Computed values

According to TASK on r²SCAN geometries, Pmc21 MgZnO2 doped with 1.3×10^21 cm^-3 Hf on Mg sites (6.25% substitution) (periodically doped ordered alloy, neutral impurities, r2SCAN cell parameters from before doping, excluding SOC) (remark: not checked against measurements) has a center of the conduction-band Hf d level relative to the valence band edge of 6.66 eV, an onset of the Hf d band within the conduction band, measured from the valence band top of 6.08 eV, a top of the Hf d states in the conduction band, measured from the valence band maximum of 8.19 eV, a Hf d-level occupancy (level in the CB) of 0.0 % and a proportion of the hafnium d level in the conduction band residing on hafnium of 53 %.